{"formula": "zircon-type ZrSiO4", "case": "interstitial Ni (Ni_i)", "xc": "r2SCAN", "distance from the Ni atom to its nearest neighbour, O (charge +3) [Å]": 1.83, "distance from the Ni atom to its nearest neighbour, O (charge +2) [Å]": 1.94, "distance from the Ni atom to its nearest neighbour, O (charge +1) [Å]": 1.90, "distance from the Ni atom to its nearest neighbour, O (charge -2) [Å]": 1.97}
{"formula": "alpha-Ga2O3", "sg": "R-3c", "case": "Ni on Ga's site", "xc": "HSE06", "remark": "this charge state isn't settled", "distance from the Ni atom to its nearest neighbour, O (charge +3) [Å]": 1.80, "displacement of the Ni atom from the lattice site (charge +3) [Å]": 0.30}
{"formula": "zircon-type HfSiO4", "case": "Ni at the Si position (Ni_Si)", "xc": "HSE06", "distance from the Ni atom to its nearest neighbour, O (charge +1) [Å]": 1.68, "displacement of the Ni atom from the lattice site (charge +1) [Å]": 0.00, "distance from the Ni atom to its nearest neighbour, O (charge 0) [Å]": 1.72, "displacement of the Ni atom from the lattice site (charge 0) [Å]": 0.00, "distance from the Ni atom to its nearest neighbour, O (charge -1) [Å]": 1.78, "displacement of the Ni atom from the lattice site (charge -1) [Å]": 0.00}